First-principles data

According to r2SCAN+D3(BJ), tetragonal BAl2PAs2 (I-4m2, tetragonal) has an E_f of -0.31 eV/atom.
According to HSE06, tetragonal AgCdSeF (P4/nmm, tetragonal) (remark: doubtful: it includes the strain energy of another functional's geometry) has an E_f of -0.97 eV/atom.
According to r2SCAN+SOC, monoclinic Ba3Mg2As4 (C2/m, monoclinic) has an E_f of -1.21 eV/atom.
At the r2SCAN+D4 level, monoclinic ordered SiSe1.5S0.5 (P2_1, monoclinic) shows an E_f of -0.58 eV/atom.
According to PET-OMAD-S (machine-learned potential), orthorhombic TaNb2RuN4 (Pmm2, orthorhombic) has an E_f of -0.87 eV/atom.
According to AM05, orthorhombic Sc2ZnAl (Pmma, orthorhombic) (remark: doubtful: it includes the strain energy of another functional's geometry) has an E_f of -0.42 eV/atom.
According to PBEsol, Pb2SnS2Se (I4/mmm) has an E_f of -0.51 eV/atom.
At the HSE06 level, tetragonal NaPtPS4 (I4/mcm, tetragonal) (remark: doubtful: it includes the strain energy of another functional's geometry) shows an E_f of -0.68 eV/atom.
At the LDA level, monoclinic HfSn2PtS8 (C2/m, monoclinic) (remark: doubtful: it includes the strain energy of another functional's geometry) shows an E_f of -0.80 eV/atom.
At the vdW-DF-cx level, orthorhombic Y2MnFe3Al4C2 (Fmmm, orthorhombic) (remark: doubtful: it includes the strain energy of another functional's geometry) shows an E_f of -0.39 eV/atom.
At the PBEsol+D3 level, tetragonal LiRb2TeF (P4/mmm, tetragonal) shows an E_f of -1.69 eV/atom.
According to SCAN, rhombohedral Au2In2BiSb (R3m, rhombohedral) (remark: doubtful: it includes the strain energy of another functional's geometry) has an E_f of -0.16 eV/atom.